- ordered Hg₀.₇₅Zn₀.₂₅S₀.₇₅Te₀.₂₅ in No. 160: DFT (PBEsol) shear modulus (Hill average) 17.30 GPa, Young's modulus (Hill average) 47.07 GPa, elastic constant C11 79.29 GPa, elastic constant C12 40.48 GPa, elastic constant C13 42.54 GPa, elastic constant C33 98.82 GPa